First-principles data

A defect pair of La replacing Hf and F replacing O in ferroelectric orthorhombic HfO2 (charge +1, spin 1/2, on the O site with 3 Hf at a mean 2.10 Å, about C1 symmetry, nucleus: Hf with 7 O at 2.03 to 2.26 Å, 4.01 Å from the atom with the most spin) was studied in r²SCAN on HSE06 geometries (remark: a lower, rearranged state exists; the electron may be partly the host's own), where its N↑ − N↓ in the atom's Voronoi cell equals 0.007 electrons.
Li-Zr codoped zincblende GaN with 8.33% and 16.7% of the cations replaced, respectively (unstressed, disorder represented by a single Ga36Zr8Li4N48 quasirandom cell) was studied in PBEsol (remark: not checked against measurements), where its a-axis lattice parameter equals 4.584 Å.
CHCHC adsorbed on Ru(0001) precovered with 9.8 O per nm² (1.02 nm² cell) was studied in RPBE//rev-vdW-DF2 (remark: the same calculation in rev-vdW-DF2 missed its lab check on clean surfaces), where its E_f (vs. CH4(g), H2(g)) equals 5.12 eV and its adsorption energy penalty vs. the clean surface (positive = weaker binding) equals 1.43 eV.
Within PBE0-D3(BJ) on r²SCAN+rVV10 geometries, the reaction Si-O + CH3OH → Si-OCH3 + H-O of one molecule with one Si-O bond in Si22C22O33H66 supercell representing low-k OSG (SiCOH) with one terminal methyl per Si (scission of a representative 1.63 Å bond, with 3 O and 1 C around the attacked silicon and 2 Si subtending 148° at the leaving oxygen) (remark: not checked against measurements; the glass is a bond-switching model) is found to have an energy of the unreacted molecule adjacent to the bond vs. the isolated molecule and guest-free glass of -0.28 eV.
An O atom (neighbours Ga at 1.90 Å (which has 4 O), Ga at 1.92 Å (4 O), In at 2.08 Å (4 O); 2.44 Å from the defect) at an O vacancy (charge 0; the missing O was bonded to 3 Ga; nearest metals Ga at 1.4 Å, Ga at 1.7 Å, Ga at 2.0 Å, Ga at 3.3 Å and Ga at 3.7 Å) in amorphous In-Ga-Zn oxide (In:Ga:Zn = 1:4:1) was studied in HSE06 on r²SCAN geometries (remark: such values missed their lab check; a learned potential made the glass; includes a lasting rearrangement of the glass), where its ¹⁷O quadrupole coupling constant (C_Q) equals 6.63 MHz and its η (EFG) equals 0.35.
A defect pair of H at an interstitial site and a substitutional Ge impurity in diamond (C) (charge +1, C1 symmetry, local vibrational mode: the 2nd highest of 2) was studied in HSE06 at r²SCAN's lattice, where its vibrational wavenumber in the harmonic approximation using a cell with 96 sites and a single k point equals 1872 cm-1.
Within RPBE//rev-vdW-DF2, Co(CH2CHCH2)(CO)3(ad) → Co(CH2CHCH)(CO)3(ad) + H(ad) on Co/Si-terminated CoSi(100) precovered with 5.1 × 10¹⁴ I atoms/cm² (surface cell area 1.56 nm²) is found to have an apparent activation energy relative to the gas-phase reactant of 4.08 eV.
Within RPBE, CeO2 (Fm-3m) (cubic fluorite, shear plane (001), shear direction [100], all other σ_ij = 0) is found to have a τ_true(γ = 21%) of 7.92 GPa and a τ_true(γ = 24.5%) of 8.93 GPa.
Hg replacing Si in α-quartz SiO2 (charge -1, spin 1/2, about C2 symmetry, nucleus: Hg with 4 O at 1.98 to 2.20 Å, part of the defect and with the most spin) was studied in HSE06 (remark: the isotropic part lacks core polarization), where its ¹⁹⁹Hg isotropic hyperfine coupling constant A_iso equals 68.5 MHz and its anisotropic ¹⁹⁹Hg hyperfine constant b (A∥ = a + 2b) equals 105 MHz.
Within r2SCAN, As substituting for Si at the Σ3 (112)[1-10] symmetric tilt grain boundary in diamond-cubic Si (most stable site, charge +1, one solute atom per 1.45 nm²) (remark: no finite-size charge correction) is found to have a solute-to-nearest-Si distance for the As solute of 2.36 Å, a Bader charge of solute As of -1.32 e and an atomic volume of the As solute (Voronoi) of 19.9 Å3.
Within HSE06-D3(BJ)//r²SCAN+rVV10, the reaction Al(CH3)3(g) → Al(CH3)2* + CH3* (dissociative adsorption; Al(CH3)2 goes to the As atom and CH3 to the Ga atom) at two bonded surface atoms (bare Ga and bare As) on bare A face of GaAs(111) reconstructed with 2×2 periodicity (1.66 nm² surface cell) (remark: not checked against measurements) is found to have an adsorption energy before reaction (negative if bound) of -1.04 eV and a product energy referenced to the separated reactants of -1.56 eV.
Within RPBE//rev-vdW-DF2, the reaction SiH2Cl2* → SiH2Cl* + Cl* on Si-terminated CoSi2(111) precovered with 2.7 Me-amd per nm² (1.49 nm² cell, Me-amd: N,N'-dimethylacetamidinate) (remark: the layer has a lower arrangement that the search missed; the barrier may be too low, as DFT didn't follow the whole path; the reactant is unbound in this method, so this means little) is found to have an intrinsic activation energy of the surface step, from the adsorbed reactant of 0.45 eV.